pre-reaction complex of the gas-phase protolysis PtCl2(CO)2 + CH3OH → Pt(CH3O)Cl(CO)2 + HCl, singlet state by PBE0-D3(BJ)//ωB97X-D3(BJ) (remark: not checked against measurements) → enthalpy relative to the separated reactants at 298 K -23.2 kJ/mol
Ru(acac)2* + H* → Ru(acac)* + Hacac* on Ru(10-11), Hacac: acetylacetone (enol), acac: acetylacetonate by optB88-vdW//rev-vdW-DF2 (remark: this method puts whole depositions too far uphill; close to its periodic image, so may depend on the cell's size) → reaction energy relative to isolated adsorbed species, without coadsorbate interactions 0.13 eV
hexagonal La2O3 (P-3m1), Hf on La's site, in its lowest form at each charge by DFT-HSE06 (remark: not checked against measurements) → lowest of the three principal elastic dipole components, charge -1, Fermi level pinned to the VBM (positive = lattice dilation) -3.9 eV, second-largest principal value of the elastic dipole tensor Pij at q = -1 with the Fermi level at the valence band edge (positive sign for expansion) 1.4 eV, largest eigenvalue of the defect force-dipole tensor at charge -1, with the Fermi level at the valence band edge (positive when the defect expands the lattice) 2.5 eV
unmodified TiN (100) surface, ordered monolayer of the phosphonic acid C10H6F17O3P (R-PO(OH)2 → RPO3* + H2, R = 1H,1H,2H,2H-perfluorodecyl), Γ = 3.2 molecules nm⁻², 2/cell by optB88-vdW on rev-vdW-DF2 geometries (remark: this kind of calculation missed its lab check; such changes were mostly too negative; noisy by about 0.05 eV) → change in work function after coating (Δφ) 2.80 eV
gaseous IrCl3⁺, doublet, cation of: iridium trichloride by ωB97X-D3(BJ) (remark: a ground state's spin is unsure) → shortest Ir–Cl bond length (central atom to ligand) 2.096 Å, maximum Ir–Cl distance (central atom to ligand) 2.119 Å, minimum bond angle θ(Cl–Ir–Cl) 116 deg, maximum Cl-Ir-Cl angle 128 deg
dissociative (e,2e) reaction of gas-phase CCl2I2 leading to neutral CClI2 and the Cl⁺ ion by B2GP-PLYP-D3(BJ)//ωB97X-D3(BJ) (remark: this method's mean absolute error is over its lab check's limit) → minimum energy thermochemically required for the reaction at 0 K 15.67 eV
free pair of neutral antimony and hafnium atoms, state: lowest found, energy reference: free atoms by scalar-relativistic r²SCAN (remark: not checked against measurements; lacks spin-orbit coupling, which matters here) → interatomic potential at 1.1 Å 183.3 eV, interatomic potential at 1.2 Å 120.8 eV, interatomic potential at 1.3 Å 79.97 eV, interatomic potential at 1.4 Å 53.21 eV, interatomic potential at 1.5 Å 35.29 eV, interatomic potential at 1.6 Å 23.17 eV
gaseous AsO(OH)2, name: dihydroxooxoarsenic by binary-encounter-Bethe (BEB) theory on Hartree-Fock orbitals with an ωB97M-V threshold (remark: not checked against measurements; its ionization threshold is unsure) → total electron-impact ionization cross section at 100 eV 7.39 Å², total electron-impact ionization cross section at 200 eV 6.32 Å², total electron-impact ionization cross section at 500 eV 3.93 Å², total electron-impact ionization cross section at 1000 eV 2.44 Å²